Crystal  Space group  measured  Method  Remark  Formation energy [eV/atom]
ordered SrS0.25Se0.75  #47  -  rMS-RPBEl  -  -2.1
stannite Cu2HgSnSe4  #121  -  LDA  -  -0.3
SrNb2S6  #12  -  PBEsol  -  -1.1
Mg4MoTeO10  #38  -  HSE06  -  -2.1
Hf2CSb  #166  -  r2SCAN  -  -0.8
MnRuRhGe  #216  -  RPA@PBEsol  doubtful: it includes the strain energy of another functional's geometry  -0.4
Sr2AuSb  #225  -  PBEsol  -  -0.9
AgYSn2  #123  -  r²SCAN-L  -  -0.4
NaYOsH6  #216  -  PBEsol  -  -0.6
NbCrMo  Imma  -  r²SCAN+rVV10  -  0.1
KAlO2  #33  KAlO2 (Pbca): formation enthalpy = -1141 kJ/mol (298 K)  HSE06  -  -2.6
ZrAl2Ge  #139  -  MS1  -  -0.5
Mo2RhPt  #47  -  r2SCAN  -  -0.3
ordered Ti1.5Hf0.5In  #123  -  HSE06  doubtful: it includes the strain energy of another functional's geometry  -0.1
W2Mn3CoGa2  #107  -  PBEsol  -  -0.1
TiCu2Si  P4/mmm  -  HSE06  doubtful: it relaxed to a cell whose proportions differ from the given one's by over 8%  -0.3
TiPt3S3Se5  #6  -  r²SCAN+rVV10  doubtful: it includes the strain energy of another functional's geometry  -0.7
W5Fe  #123  -  PBEsol  -  0.1
Hf2TaVS4Se4  #12  -  rVV10  -  -1.1
CdPb3S3Se  #47  -  PET-OMAD-S (machine-learned potential)  -  -0.5
Ti2AuC  #166  -  MACE-MPA-0 (machine-learned potential)  -  -0.7
ordered MoGe0.5Sn0.5  #166  -  HSE06  -  0.9
Ir3WO8  #71  -  optB86b-vdW  doubtful: it includes the strain energy of another functional's geometry  -1.3
VMnAl2  #216  -  optB86b-vdW  -  -0.3